Calculations on rhombohedral Ir₇La₃Rh₂ (R-3m, #166) with r2SCAN+rVV10 yield a formation energy of -0.58 eV atom⁻¹.
Calculations on tetragonal BeGeIn₂N₄ (I-42m, #121) with PBEsol yield a volume per atom of 12.2 Å³ per atom.